DFT (PBE) gives quartz (silica) (P3221, #154) (-2.4% biaxial strain in the (0001) plane) a (0001) out-of-plane strain of 0.481 %.
r2SCAN meta-GGA gives CsTaS3 (P63mc, #186) (+2% biaxial strain in the (0001) plane) a (0001) out-of-plane strain of -0.173 %.
DFT (PBE) predicts that wurtzite zinc selenide (P63mc, #186) (+1% biaxial strain in the (0001) plane) has a (0001) out-of-plane strain of -0.548 %.
PBE+D3(BJ) predicts that Hf5S6Se4 (P3m1) (+1% biaxial strain in the (0001) plane) has a (0001) out-of-plane strain of -0.408 %.
DFT (PBEsol) predicts that MgZn5S4Te2 (P3m1, #156) (+3% biaxial strain in the (0001) plane) has a (0001) out-of-plane strain of -1.749 %.
DFT-LDA gives paraelectric lithium niobate (-1.5% biaxial strain in the (0001) plane) a (0001) out-of-plane strain of 1.241 %.
DFT (PBEsol) predicts that Ti2TaWN4 (P3m1, #156) (-3% biaxial strain in the (0001) plane) has a (0001) out-of-plane strain of 1.112 %.
PBE+D3(BJ) predicts that WMoS2Se2 (P3m1) (+1.2% biaxial strain in the (0001) plane) has a (0001) out-of-plane strain of -0.426 %.
DFT (PBEsol) predicts that TiSiC2 (P63mc, #186) (-1.5% biaxial strain in the (0001) plane) has a (0001) out-of-plane strain of 0.840 %.
DFT (PBEsol) predicts that CsVBr3 (P63/mmc, #194) (-1.5% biaxial strain in the (0001) plane) has a (0001) out-of-plane strain of 0.483 %.
r2SCAN meta-GGA gives α-bismuth ferrite (+1.5% biaxial strain in the (0001) plane) a (0001) out-of-plane strain of -0.927 %.
PBE+D3(BJ) gives ZrTiS4 (P-3m1, #164) (+3% biaxial strain in the (0001) plane) a (0001) out-of-plane strain of -1.218 %.
DFT (PBEsol) predicts that copper gallium oxide (R3m, #160) (+1.5% biaxial strain in the (0001) plane) has a (0001) out-of-plane strain of -1.661 %.
DFT (PBE) gives GaAl2PAs2 (P3m1, #156) (+0.75% biaxial strain in the (0001) plane) a (0001) out-of-plane strain of -0.347 %.
DFT (PBEsol) predicts that BaMg2P2 (P-3m1, #164) (+0.75% biaxial strain in the (0001) plane) has a (0001) out-of-plane strain of -0.434 %.
PBE+D3(BJ) gives Nb3MoS7Se (P3m1, #156) (+0.5% biaxial strain in the (0001) plane) a (0001) out-of-plane strain of -0.171 %.
DFT (PBEsol) gives Li3LaBi2 (P-3m1, #164) (-2% biaxial strain in the (0001) plane) a (0001) out-of-plane strain of 1.103 %.
DFT (PBEsol) gives CoIr2 (P-3m1, #164) (+1% biaxial strain in the (0001) plane) a (0001) out-of-plane strain of -0.512 %.
rev-vdW-DF2 gives Sn2S3O12 (R-3, #148) (-1% biaxial strain in the (0001) plane) a (0001) out-of-plane strain of 2.791 %.
DFT (PBEsol) predicts that ZrTiN2 (P-6m2, #187) (+1.5% biaxial strain in the (0001) plane) has a (0001) out-of-plane strain of -0.590 %.
DFT (PBEsol) predicts that magnesium germanium nitride (P3m1, #156) (-2% biaxial strain in the (0001) plane) has a (0001) out-of-plane strain of 0.953 %.
DFT (PBEsol) gives W2ReO9 (P-3m1, #164) (+0.8% biaxial strain in the (0001) plane) a (0001) out-of-plane strain of -0.965 %.
rev-vdW-DF2 predicts that SnPt2Sb2Te6 (R3m, #160) (-3% biaxial strain in the (0001) plane) has a (0001) out-of-plane strain of 4.198 %.
DFT (PBE) gives Ti2AlN (P63/mmc) (-1.6% biaxial strain in the (0001) plane) a (0001) out-of-plane strain of 0.994 %.
PBE+D3(BJ) predicts that WMoS4 (P-6m2) (+3% biaxial strain in the (0001) plane) has a (0001) out-of-plane strain of -0.953 %.
DFT (PBE) gives Mg2CdZn5Se8 (R3m, #160) (-3% biaxial strain in the (0001) plane) a (0001) out-of-plane strain of 2.038 %.
DFT (PBE) gives Ge7Sn (P3m1) (+1.5% biaxial strain in the (0001) plane) a (0001) out-of-plane strain of -0.530 %.
PBE+D3(BJ) predicts that Al4TeSe2S (P3, #143) (+2% biaxial strain in the (0001) plane) has a (0001) out-of-plane strain of -1.053 %.
DFT (PBEsol) gives ScTaInC (P63mc, #186) (-0.8% biaxial strain in the (0001) plane) a (0001) out-of-plane strain of 0.404 %.
DFT (PBE) gives MgZnO2 (R-3m, #166) (+2.25% biaxial strain in the (0001) plane) a (0001) out-of-plane strain of -1.286 %.
r2SCAN meta-GGA predicts that Ru5Pt3 (P-6m2, #187) (+1% biaxial strain in the (0001) plane) has a (0001) out-of-plane strain of -0.823 %.
DFT (PBEsol) predicts that MgB2ZrO6 (R-3, #148) (-0.75% biaxial strain in the (0001) plane) has a (0001) out-of-plane strain of 0.694 %.